DFT results

compound, space group, method, formation energy [eV per atom]
La-Rh-Zn-In compound La2Rh4Zn5In, "Cmmm, orthorhombic", PET-OMat-S (machine-learned potential), -0.51
Cu-Rh-Zn compound CuRh2Zn, "I-4m2, tetragonal", SevenNet-0 (machine-learned potential), -0.14